r2SCAN on r2SCAN+rVV10 geometries predicts that a surface N atom (bonded to 2 H and Si, and to Al of the adsorbate; donating an H bond to N; level with the adsorbate-free surface's top heavy atom; one of 2 alike) beside the adsorbed product of the step N-H* + AlMe2Cl → N-AlMeCl* + CH4 on β-Si3N4(0001) surface with 6.0 NH2 and 6.0 NH groups per nm² (coverage = 0.67/nm2) (remark: the product may have lower forms) has a Q_Bader of N (ground state) of -1.68 e, a N Bader charge (core-hole state, incl. hole charge) of -1.45 e and a CLS_max − CLS_min for N 1s over like atoms (initial state) of 0.24 eV.